Computed values

We ran transition-state theory on r2SCAN+rVV10 on the reaction O-[C6H15Si]* + Ru(EtCp)2 → O-Ru(EtCp)* + [C6H15Si]EtCp (Ru(EtCp)2 = bis(ethylcyclopentadienyl)ruthenium) at a full inhibitor layer of butyl(dimethylamino)dimethylsilane (bound by SiMe2(nBu)(NMe2) + H* → SiC6H15* + C2H7N; 2.1 per nm²) on amorphous SiO<sub>2</sub> with 4.1 OH/nm² (1.45 nm² supercell, gas pressure 10 Pa) (remark: not checked against measurements; from a constrained structure, not a true saddle; one patch of a glass that a learned potential made; the slab has a lower form; with estimated vibrations) and found that its log10 of the pre-exponential factor for the reaction from the adsorbed state in s⁻¹ at 250 °C is 11.1 and its log k (base 10, k in s⁻¹) for the surface reaction from the adsorbed state at 250 °C is -30.9.